Calculated properties

With DFT-r2SCAN, we obtain for the Al2 Cu1 Ru1(110) surface [Fm-3m, #225] (6.3 Å slab) a surface energy per unit area of 1.57 J/m².
With DFT-r2SCAN, we obtain for the Ce1 Ru4 Sn6(001) surface [I-42m, #121] (14.6 Å slab) a surface energy per unit area of 1.50 J/m².
With WC, we obtain for the Ge1 K2 Mg1 S4(100) surface [C2, #5] (7.1 Å slab) (remark: doubtful: it includes the strain energy of another functional's geometry) a surface energy per unit area of 0.13 J/m².
Calculations on the Au1 Ba1 Pd2(10-10) surface [R-3m, #166] (4.0 Å slab) with DFT-PBEsol yield a surface energy per unit area of 1.06 J/m².
Calculations on the heazlewoodite-type Ni3Se2(0001) surface (4.7 Å slab) with DFT-PBEsol yield a surface energy per unit area of 1.40 J/m².
Calculations on the Ir1 Ni1 O4(110) surface [I41md, #109] (4.4 Å slab) with DFT (LDA) (remark: doubtful: it includes the strain energy of another functional's geometry) yield a surface energy per unit area of 2.06 J/m².
Calculations on the Ba1 Sn5 Te6(010) surface [C2/m, #12] (6.8 Å slab) with DFT-r2SCAN yield a surface energy per unit area of 0.51 J/m².
With DFT-r2SCAN, we obtain for the (110) surface of Ti4WRu3 [P4/mmm] (6.5 Å film) a surface energy per unit area of 2.86 J/m².
Calculations on the Ba2 Cu1 Zn1(11-20) surface [R3m, #160] (4.5 Å slab) with MACE-MPA-0 (machine-learned potential) yield a surface energy per unit area of 0.40 J/m².
With rMS-RPBEl, we obtain for the Au1 Ba1 Mg2 Si1(100) surface [I4mm, #107] (9.1 Å slab) (remark: doubtful: it includes the strain energy of another functional's geometry) a surface energy per unit area of 0.82 J/m².
With DFT-r2SCAN, we obtain for the paramontroseite VO2(100) surface (13.9 Å slab) a surface energy per unit area of 0.50 J/m².
With r2SCAN+SOC, we obtain for the Pd1 Pt1 Sc2(110) surface [Fm-3m, #225] (6.9 Å slab) (remark: doubtful: it includes the strain energy of another functional's geometry) a surface energy per unit area of 1.32 J/m².